Computed values

Compound, Space group, Case, Theory, Remark, Result
a single Ir adatom on Al(110), -, -, r²SCAN+rVV10, "this method missed its lab check on metal adatoms; one such structure, met by chance", E_ads (free-atom reference) after it has entered or rearranged the surface -9.233 eV
"hydroxylated α-Al2O3(1-102), with 4.1 terminal OH and 4.1 bridging OH per nm²", -, "ordered monolayer of the aminosilane C10H17NSi (O-H* + R-SiMe2(NMe2) → O-SiMe2R* + HNMe2, R = phenyl), 2.74 molecules per nm², 2 per cell", rev-vdW-DF2, this kind of calculation missed its lab check; such changes were mostly too negative, "change in work function after coating, taken as the vacuum-level step with band bending neglected 0.11 eV"
diffusion of the interstitial B along the Σ3 (112)[1-10] symmetric tilt grain boundary in CsCl-type RhAl, -, -, r²SCAN, not checked against measurements, energy change on moving the defect from bulk RhAl to the boundary (negative if energetically favourable) -2.22 eV
amorphous In-Ga-Zn oxide (In:Ga:Zn = 2:1:3), -, "O atom (bonded to 2 Ga and 2 Zn; 2.57 Å from the defect) at an O vacancy (charge +2; the missing O was bonded to 1 In, 1 Ga and 2 Zn; nearest metals Zn at 2.1 Å, Zn at 2.3 Å, In at 2.4 Å, Ga at 2.4 Å and Zn at 3.3 Å)", HSE06 on r²SCAN geometries, such values missed their lab check; a learned potential made the glass, electric quadrupole coupling constant C_Q of the O-17 nucleus -3.44 MHz
cyclo[CH2CH2CH2CH2CH] adsorbed on Al/Cu-terminated θ-CuAl2(101), -, -, rev-vdW-DF2, -, shortest C–Al bond length between adsorbate and surface 2.03 Å; maximum C-C bond length within the adsorbate 1.55 Å
vapor-phase ligand metathesis of ReF6 with BCl3 giving ReClF5 and BCl2F, -, -, transition-state theory with Eckart tunneling on r²SCAN-D4//ωB97X-D3(BJ), not checked against measurements; strong spin-orbit coupling is left out, log10 of the bimolecular rate constant in cm³/(molecule·s) at 100 °C (high-pressure limit) -26.4; log10 of the bimolecular rate constant in cm³/(molecule·s) at 200 °C (high-pressure limit) -23.9; log10 of the bimolecular rate constant in cm³/(molecule·s) at 300 °C (high-pressure limit) -22.2; log10 of the bimolecular rate constant in cm³/(molecule·s) at 400 °C (high-pressure limit) -21.1
"gallium zinc oxide (amorphous, 2 Ga per 1 Zn)", -, "O atom (bonded to 3 Ga; 2.70 Å from the defect) at interstitial H (charge -1; as H on metal; nearest metals Ga at 1.6 Å, Zn at 1.8 Å, Ga at 3.0 Å, Ga at 3.1 Å and Ga at 3.2 Å)", r²SCAN, "not checked against measurements; a learned potential made the glass; usually not the lowest form at this charge; includes a lasting rearrangement of the glass; without the cell's charged background, about 0.2 eV higher per unit of positive charge; with the core hole its sign may differ", "O 1s binding energy shift in the initial-state approximation, relative to the O mean in the pristine film 0.51 eV; initial-state contribution to the O 1s binding energy shift, referenced to the same atom with no defect present 0.36 eV"
Ga vacancy decorated with 3 H atoms near the Al2O3/GaN(0001) interface, -, "3.4 Å deep in GaN, interface 1, Ga-face (0001) GaN/Al2O3", r²SCAN, one site in one model; includes a wider rearrangement of the stack; not checked against measurements, "energy required to remove 3 H as free atoms, with the charge staying at 0 14.10 eV; energy released on binding 3 free H atoms, EF = E_CBM of GaN 10.59 eV"
antimony adatom on free-standing single-layer 1T-ZrS2, -, -, r²SCAN+rVV10 with spin–orbit coupling, such values missed their lab check, acceptor ionization energy (0/-) 1.55 eV; transition level ε(0/-) measured down from the CBM -0.06 eV; (0/-1) charge transition level relative to the vacuum level -5.21 eV
gas-phase dissociative electron attachment e⁻ + SnMe3(OMe) → SnMe3 + OCH3⁻, -, -, CCSD(T)//ωB97X-D3(BJ), not checked against measurements, minimum energy thermochemically required for the reaction at 0 K 2.08 eV
hydroxylated m-HfO2(-111) with 2.3 terminal and 2.3 bridging OH groups per nm², -, "band of the O-H stretch of hydrogen-bonded OH bonded to two Hf (the highest in wavenumber of 3 such; one mode per cell) at the reacting site after the step O-H* + TaCl5 → O-TaCl4* + HCl, 1.3 nm² per periodic cell", r²SCAN+rVV10, the product may have lower forms, avg. bond length (stretching bonds) 0.979 Å; Cartesian harmonic force constant k coupling the two atoms along their bond 39.3 eV/Å²; H···Cl hydrogen bond distance 2.00 Å
monoclinic ZrO2, -, "pair made of an oxygen vacancy defect and a calcium-on-zirconium substitution, charge -1, spin 1/2, on the O site with 3 Zr at a mean 2.09 Å, about C1 symmetry, nucleus: O with 4 Zr at 2.16 to 2.27 Å, 2.21 Å from the atom with the most spin", HSE06, -, Np↑ − Np↓ in the atom's PAW sphere 0.005 electrons
"bare WC(0001), ending in W", -, "ordered monolayer of the phosphonic acid C10H6F17O3P (R-PO(OH)2 → RPO3H* + ½ H2, R = 1H,1H,2H,2H-perfluorodecyl), 3.42 molecules/nm², 1 per cell", r²SCAN+rVV10 on rev-vdW-DF2 geometries, not checked against measurements, SAM formation energy per molecule vs the unfunctionalized surface and gas-phase precursor (negative if exothermic) -3.58 eV; surface work function prior to functionalisation 5.14 eV
the gas-phase dissociation CoH(iPr-amd)⁻ → Co(iPr-amd)⁻ + H, -, "iPr-amd: N,N'-diisopropylacetamidinato", ωB97M-V//ωB97X-D3(BJ), not checked against measurements; a ground state's spin is unsure, dissociation energy at 0 K 3.34 eV
ZB Al0.67Sc0.33N containing 2.08% magnesium and 2.08% silicon (cation basis), -, "zero external stress, random alloy modelled by one Al30Sc16SiMgN48 SQS", r²SCAN+rVV10, -, effective coordination number of aluminum 4.0; mean bond length of aluminum atoms 1.910 Å; effective coordination number of scandium 4.0; mean bond length of scandium atoms 2.072 Å; effective coordination number of magnesium 4.0; mean bond length of magnesium atoms 2.064 Å
TiO2, I41/amd, "anatase structure, in shear on (010) along [100], other stresses relaxed", r²SCAN, on a k-mesh that may miss the band edges; past the first instability in r2SCAN, computed Eg at 38.5% strain in shear 1.90 eV; computed Eg at 42% strain in shear 1.92 eV
hexagonal SiC, P63mc, "Si-site Sc impurity at the basal 90° Shockley partial dislocation with C core, 4H polytype, Burgers vector 1/3⟨1-100⟩, line along ⟨11-20⟩, glide plane (0001), core structure: glide set, with the single-period reconstruction, one defect per 12.3 Å of line", r²SCAN, -, "nearest-neighbour distance of Sc in the bulk, charge state -1 2.11 Å; Lowdin charge of Sc, bulk defect in charge state -1 1.06 e"
"Ru(EtCp)2 adsorbed on bare cubic TaN(100), distorted", -, associative (non-dissociative) adsorption at 0.65 nm⁻², r²SCAN+rVV10, "a lower magnetic state wasn't used; partly dissociated, with a bond stretched by over 18%; the thin slab distorts; the surface is metastable, as it has a lower form; a bond of the surface opens", "surface deformation energy 2.36 eV; adsorbate distortion energy 6.00 eV; adsorbate-slab interaction energy, excluding deformation energies -9.68 eV; nonlocal dispersion component of E_ads -1.08 eV"
elementary step MoO2* → MoO* + O* on C-covered Mo(110) with 7.1 preadsorbed C atoms per nm², -, slab cell with a surface area of 1.12 nm², optB88-vdW//rev-vdW-DF2, "this method puts whole depositions too far uphill; the surface itself rearranges; the layer rearranges into a higher form than its reference, and a lower one may exist; the layer rearranges into a lower form than its reference; the layer has a lower arrangement that the search missed; the search may have missed a lower arrangement of the layer; may include a further rebuilding of the surface", reaction energy at infinite separation of the adsorbed species -0.77 eV
"indium zinc oxide (amorphous, 1 In per 5 Zn)", -, "Zn atom (bonded to 4 O; 3.78 Å from the defect) at an O vacancy with one H 2.6 Å away (charge +1; as H on metal; the missing O was bonded to 1 In and 3 Zn; the metals nearest to the vacant site are Zn at 2.4 Å, Zn at 2.6 Å, Zn at 2.7 Å, In at 2.9 Å and Zn at 3.1 Å)", LAK on r²SCAN geometries, "such values missed their lab check; a learned potential made the glass; includes a lasting rearrangement of the glass; the sign means little, as η is near 1", ⁶⁷Zn quadrupole coupling constant (C_Q) -26.2 MHz
"thermal ALD MoSi2 grown on Si-terminated (10-11) hexagonal MoSi2 with MoBr4, SiHCl3 and H2 dosed in that order", -, "doses: 10 Pa for 2 s then 100 Pa for 10 s then 100 Pa for 10 s, with 5 s purges", a mean-field microkinetic model on rev-vdW-DF2 (worse than guessing on published processes), "this model missed its lab check; growth from the precursor alone may be false; some by-products' volatility is assumed; saturation is unsure, as dense layers rebuild the surface; self-limited growth, off the film's composition, with solid MoBr2 favoured", net areal density of Mo atoms added per cycle at 200 °C 0.16 atoms/nm²; net areal density of Si atoms added per cycle at 200 °C 0.016 atoms/nm²
Al3Ir, P63/mmc, "free-standing 0.83 nm thick (10-10) film, 7 atomic layers, both faces Al-terminated", PBEsol on rescaled r²SCAN geometries, this method missed its lab check on elements' work functions, Φ 4.20 eV
unsupported 6-cation-layer ZrO2 (101) slab cleaved from the tetragonal P42/nmc phase, -, "indices referred to a 3.6 × 3.6 × 5.2 Å cell, clean surfaces, 2 Dy substituting for Zr and 1 O vacancy per 45 Å² surface cell, dopants in the top cation layer", r²SCAN+rVV10, not checked against measurements, "solution energy per Dy from bixbyite-type (C-type) Dy2O3, precipitating monoclinic ZrO2 -0.638 eV per Dy; change in vacuum-level offset upon doping (face nearer the dopants minus far face) -0.45 eV"
non-crystalline In–Ga–Zn oxide with [In]:[Ga]:[Zn] = 5:1:6, -, "Zn atom (bonded to 3 O; to 4 O without the defect; 2.88 Å from the defect) at an O vacancy (charge +2; the missing O was bonded to 1 In and 3 Zn; nearest metals Zn at 2.2 Å, In at 2.3 Å, Zn at 2.3 Å, Zn at 2.9 Å and Zn at 3.7 Å)", LAK on r²SCAN geometries, such values missed their lab check; a learned potential made the glass; includes a lasting rearrangement of the glass, ⁶⁷Zn quadrupole coupling constant (C_Q) 55.9 MHz